First-principles data

crystal	space group	theory	average volume per atom [Å³ per atom]
Ca2AuNi2	Immm	AM05	18.9